| compound | method | result |
|---|---|---|
| sample 1 of Si0.5Ge0.5 contacted by amorphous Ti0.62(Si,Ge)0.38 with the Si atom at site 1 of plane 4 (adjacent to 2 Ge and 2 Si) replaced by Ga | r²SCAN (VASP, relaxed) | ΔE_seg (bulk reference) -0.111 eV; electron barrier height shift 0.649 eV; dopant-induced volume change 1.32 Å3 |
| Si hopping along Si⁰-C(for Si³⁺)-O at a Si(111)/SiO2 interface, model A (entry 46: Si-Si 2.34 Å, Si-O-Si 142°) at +1.4% strain | PET-MAD (a learned potential) | total-energy change for the migration step -0.828 eV; migration barrier 0 eV |
| Cu Σ5(210) GB with interstitial S (site 1) in a 2× supercell | PET-MAD (a learned potential, grain ang: 16, relaxed ang: 12) | grain boundary segregation energy per defect -0.805 eV; grain boundary energy 0.53 J/m^2; grain boundary excess volume 0.791 Å |
| O* on Rh_ML/Pt(111) after O2 exposure (300 L, T = 600 K) | kinetic Monte Carlo on the mean of r²SCAN and BEEF-vdW | oxygen surface coverage 0.74 ML |